Calculated properties

Formula  Case  Functional  Remark  Result
CH3CH(CH3)OH* → CH3CH(CH2)OH* + H* on Ru(0001) with 1.9 nm⁻² of preadsorbed 1,3-cyclohexadiene  1.59 nm² cell, chd: 1,3-cyclohexadiene  harmonic transition-state theory on r2SCAN+rVV10//rev-vdW-DF2  the same calculation in rev-vdW-DF2 missed its lab check on clean surfaces' barriers; any barrier to entering the layer is left out; may be too fast, as any rise to the separated fragments isn't counted  decadic logarithm of the reactive sticking coefficient at 300 °C in the absence of blocking by the layer -3.3
reaction chd* → cyclo[CH2CHCHCHCHCH]* + H* on Ir(111) precovered with 1.9 (MeCp) per nm²  1.61 nm² cell, chd: 1,3-cyclohexadiene  harmonic transition-state theory on RPBE//rev-vdW-DF2  any barrier to entering the layer is left out; may be too fast, as any rise to the separated fragments isn't counted  decadic logarithm of the reactive sticking coefficient at 300 °C in the absence of blocking by the layer -11.3
MoO2I2* → MoOI2* + O* on Mo(321) precovered with 5.4 Si/nm²  1.11 nm² surface supercell  harmonic transition-state theory on r2SCAN+rVV10//rev-vdW-DF2  the same calculation in rev-vdW-DF2 missed its lab check on clean surfaces' barriers; may be too fast, as any rise to the separated fragments isn't counted  log10 of the reactive sticking coefficient at 300 °C 0.0